First-principles data

According to r2SCAN+rVV10, Pt2CoHf [P4/mmm] has a calculated band-gap energy of 0.00 eV.